Computed values

the gas-phase protolysis Co(CH2CHCH2)(CO)3 + HN(CH3)2 → Co(N(CH3)2)(CO)3 + CH3CHCH2 by ωB97X-D3(BJ) (remark: a ground state's spin is unsure) -> length of the new cobalt–nitrogen bond in the first reaction product 1.85 Å, Mayer bond order (MBO) of the newly formed Co–N bond in the first product 0.86, first product's Hirshfeld charge on cobalt 0.07 e